According to HSE06, K$_2$CuCrF$_6$ (Fm-3m) has a calculated band-gap energy of 3.09 eV. At the HSE06 level, KCaGd$_2$ScHfO$_8$ (P-42$_1$m) shows a calculated band-gap energy of 4.54 eV.